{"formula": "amorphous SiO2 structure of typical density obtained via bond-switching moves", "case": "one Ne atom, lowest-energy site in one cell, centered 3.09 Å from the nearest atom of the pristine glass, shortest contact Ne–O 3.09 Å", "xc": "r2SCAN on r2SCAN+rVV10 geometries", "remark": "not checked against measurements; the glass is a bond-switching model", "solution energy (relative to the free gas, negative if bound) [eV]": -0.07}